Ge (Fd-3m), Ag on Ge's site at the 30° Shockley partial, Burgers vector 1/6⟨112⟩, line along ⟨110⟩, glide plane (111), core structure: glide set, with its core atoms paired along the line, one defect per 16.1 Å of line / DFT (r2SCAN) / distance between silver and its closest atom in the bulk, charge -1 2.46 Å / Lowdin charge of Ag, bulk defect in charge state -1 0.73 e
niobium (Im-3m, no. 229), Nb-site Ag impurity at the mixed dislocation (b = 1/2⟨111⟩, character angle 71°), b = 1/2⟨111⟩, ξ ∥ ⟨111⟩, (110) glide plane, defect repeated periodically every 8.5 Å along the line / DFT-PBEsol / shortest interatomic distance to Ag in the bulk crystal 2.85 Å / Löwdin charge of Ag in the bulk 0.60 e
zinc sulfide (F-43m, no. 216), Ag_i at the 30° S-core Shockley partial, Burgers vector 1/6⟨112⟩, line along ⟨110⟩, glide plane (111), core structure: glide set, unreconstructed, one defect per 15.2 Å of line / DFT (r2SCAN) / shortest bond length of Ag at the dislocation core in the +1 charge state 2.34 Å / Löwdin Q(Ag), core site, charge state +1 0.43 e / distance from the dislocation core center to the most stable site, q = +1 0.4 Å / excess Voronoi cell volume in the defect-free core at its preferred segregation site (charge state +1) 3.0 %